Calculated properties

α-cristobalite SiO2(101) with 4.9 Si-H per nm²
functional: r2SCAN ΔSCF on r2SCAN+rVV10 geometries
remark: its lab check passed, but had no case like this
bulk-like Si 2p3/2 binding energy at about 3 Å depth (vacuum-level reference, calibrated using one measured line): 108.38 eV
bulk-like O 1s binding energy at about 3 Å depth (vacuum-level reference, calibrated using one measured line): 537.73 eV

slab model of the orthorhombic Pca21 HfO<sub>2</sub> (001) surface (free-standing, 2 cation layers), polar axis c, with 1 × (OH⁻ added on the positive face and H⁺ added on the negative face) per 26 Å² cell
functional: r2SCAN+rVV10
remark: not checked against measurements
avg. O bond length (O CN = 2, negative polar face): 1.98 angstrom
Bader charge averaged over O atoms bound to 2 cations on the face with negative polarization charge: -1.23 e
avg. O bond length (O CN = 3, negative polar face): 2.13 angstrom
Bader charge averaged over O atoms bound to 3 cations on the face with negative polarization charge: -1.33 e
avg. O bond length (O CN = 4, negative polar face): 2.14 angstrom
Bader charge averaged over O atoms bound to 4 cations on the face with negative polarization charge: -1.32 e

reaction MoH(Cp)* → Mo(Cp)* + H* on Mo/N-terminated β-Mo2N(001)
functional: optB88-vdW//rev-vdW-DF2
remark: this method puts whole depositions too far uphill
energy of reaction with all species adsorbed separately: 0.29 eV

aniline adsorbed on fluorinated wurtzite ZnO(10-10), with 11.9 F per nm², coverage 0.75 per nm², intact
functional: r2SCAN+rVV10
remark: the surface is metastable, as it has a lower form; a bond of the surface opens
min. d(N–Zn), adsorbate N to surface Zn: 2.03 angstrom
smallest H-acceptor separation among adsorbate-donated N-H···F hydrogen bonds: 2.02 angstrom
largest C-N bond length change, adsorbed minus free molecule: 0.060 angstrom
largest N-H bond length change, adsorbed minus free molecule: 0.016 angstrom
largest adsorption-induced change in C-C bond length: -0.012 angstrom

GaEt3 adsorbed on Si0.5Ge0.5(100)-(2×1), with one H on each dimer atom, coverage 0.82 per nm², intact
functional: r2SCAN+rVV10
remark: one random arrangement of the alloy
net Bader charge of the adsorbate: -0.06 e
adsorbate-induced shift of the vacuum level: 0.10 eV

(110)-oriented rutile TiO<sub>2</sub> with a bare surface, etch step *OH + *OH → *O + H2O(g) (H2O forming from OH and a neighbouring OH; once the site has reacted with 2 HF), 1.15 nm² cell
functional: r2SCAN+rVV10
remark: not checked against measurements; a better way to the gas may need less; sensitive to the slab's thickness
desorption energy (E<sub>des</sub>) of the gas-phase product: 1.70 eV

asymmetric Σ3 (110)/(114) tilt boundary about [1-10] in face-centred cubic gold
functional: DFT-PBEsol
remark: not checked against measurements
separation energy: 2.09 J m⁻²

gas-phase insertion reaction of SiH<sub>2</sub> with BBr<sub>3</sub> giving BBr<sub>2</sub>SiH<sub>2</sub>Br
functional: collision theory for hard spheres 5 Å across
remark: not checked against measurements; no saddle was found, and the real rate may be far lower; may be far slower at low pressure
upper bound on log10 k<sub>HPL</sub> at 100 °C (k in cm³/molecule/s): -9.4
upper bound on log10 k<sub>HPL</sub> at 200 °C (k in cm³/molecule/s): -9.3
upper bound on log10 k<sub>HPL</sub> at 300 °C (k in cm³/molecule/s): -9.3
upper bound on log10 k<sub>HPL</sub> at 400 °C (k in cm³/molecule/s): -9.2

bare Cu(111), reaction [C5H4N]* + RuCp2 → C5H5* + [C5H4N]Ru(C5H5)* (RuCp2 = bis(cyclopentadienyl)ruthenium) at a full inhibitor layer of pyridine (bound by pyridine → C5H4N* + ½ H2; 4.7 per nm²), 1.48 nm² cell
functional: rev-vdW-DF2//r2SCAN+rVV10
remark: not checked against measurements; from a constrained structure, not a true saddle
saddle-point energy relative to the isolated reactants: 5.94 eV
transition-state energy relative to the adsorbed state: 6.46 eV

the first intermediate in the aqueous cleavage of the Ge-Si bond of Ge(OH)3-SiH3 (a cluster model of SiGe) by OH⁻, 3 further explicit waters, etchant at 1 mol/L, associative path; at this point: adduct
functional: ωB97M-V/SMD//B3LYP-D4
bond order (Wiberg) of the Ge–Si linkage to the departing fragment: 0.89
q<sub>IAO</sub>(central Ge): 1.31 e
partial charge on the leaving silicon from intrinsic atomic orbital analysis: 0.35 e

amorphous InGaZnO_x (In/Ga/Zn molar ratio 2/1/2), In atom (neighbours O at 2.10, 2.12, 2.20, 2.21, 2.24 and 2.35 Å; nearest metal In at 3.14 Å; 2.74 Å from the defect) at interstitial H (charge +1; as a hydroxyl; nearest metals In at 2.5 Å, Ga at 2.7 Å, In at 2.7 Å, In at 2.9 Å and Ga at 2.9 Å)
functional: r2SCAN ΔSCF
remark: not checked against measurements; a learned potential made the glass; without the cell's charged background, about 0.2 eV higher per unit of positive charge
In 3d core-level shift (CLS) from the mean In binding energy in the pristine film: 0.22 eV

clean Mo(110) surface, reaction MoCp2H2 → MoH(C5H5)2* + H* (MoCp2H2 = bis(cyclopentadienyl)dihydridomolybdenum) at a full inhibitor layer of butanethiol (bound by BuSH → C4H9S* + ½ H2; 5.9 per nm²), 1.54 nm² cell, gas at 10 Pa
functional: transition-state theory on rev-vdW-DF2//r2SCAN+rVV10
remark: not checked against measurements; from a constrained structure, not a true saddle; the final products' energy is unknown; the inhibitors move aside, over an unknown barrier; the top may be a constrained point on the way into the layer; with estimated vibrations
log10 of the site-normalized net reaction rate in s⁻¹ at 150 °C, with competing channels neglected: -44.5
log10 of the site-normalized net reaction rate in s⁻¹ at 250 °C, with competing channels neglected: -36.2
log10 of the site-normalized net reaction rate in s⁻¹ at 350 °C, with competing channels neglected: -30.6

Ru(0001) surface covered by disordered RuO<sub>2</sub> with 3.8 OH/nm² (Ru native-oxide model), reaction [C2H3O2]* + HfCl4 → Cl* + [C2H3O2]HfCl3* at a full inhibitor layer of acetic acid (bound by AcOH + OH* → C2H3O2* + H2O; 3.8 per nm²), less one molecule per cell,, 1.57 nm² cell
functional: optB88-vdW//r2SCAN+rVV10
remark: not checked against measurements; its electronic state is in doubt; one patch of a glass that a learned potential made; the reference layer relaxed to a lower form
saddle-point energy relative to the isolated reactants: -1.15 eV
transition-state energy relative to the adsorbed state: 0.55 eV
energy of the adsorbed products relative to the separated reactants: -1.56 eV

interstitially incorporated Mg in amorphous Si<sub>3</sub>N<sub>4</sub>, charge 0, mean over cells
functional: r2SCAN+rVV10 on r2SCAN geometries
remark: not checked against measurements; a learned potential made the glass; the guest binds to a flaw of the glass in some cells
migration energy barrier to a distance of 10 Å, referenced to the lowest site: 3.78 eV

wurtzite GaN with Ca on 8.33% of the cation sites and Ti on 8.33% of the cation sites, (0001) film at +2% biaxial strain, one quasi-random Ga40Ca4Ti4N48 cell
functional: DFT (LDA)
remark: the same calculation in r2SCAN+rVV10 missed its lab check
optical dielectric constant normal to the c-axis: 6.31
high-frequency dielectric constant parallel to the c axis: 6.48

gas-phase dissociative ionization e⁻ + HfCp2Br2 → HfCp2Br⁺ + Br + 2 e⁻
functional: ωB97M-V//ωB97X-D3(BJ)
remark: not checked against measurements
thermochemical reaction threshold ΔE(0 K): 9.80 eV